Simulation summary

B3LYP-D4/C-PCM run on first transition state in the aqueous cleavage of the Si-Si bond of Si(OH)3-Si(SiH3)(GeH3)2 (a cluster model of SiGe) by water, 3 further explicit waters, in pure water, associative path; at this point: Si-O forms finished: internuclear distance of the scissile Si–Si bond to the leaving group = 2.342 Å, magnitude of the imaginary frequency ν‡ = 109 1/cm, Si···O distance for the bond being formed = 2.293 Å, attack angle relative to the bond to the leaving group = 83 degrees